SiO2(101) (α-cristobalite, 4.9 single silanols/nm²), band of the O-H stretch of weakly hydrogen-bonded OH bonded to Si (the lower in wavenumber of 2 such; 3 modes per cell) at the reacting site before the step O-SiMe3* + Al2Me6 → O-Al2Me5* + SiMe4 (earlier: SiMe3(NMe2) binds at O-H and loses NMe2 as HNMe2), 1.6 nm² per periodic cell by r2SCAN+rVV10 (remark: not checked against measurements) -> infrared intensity per cell for polarization perpendicular to the surface 48 km/mol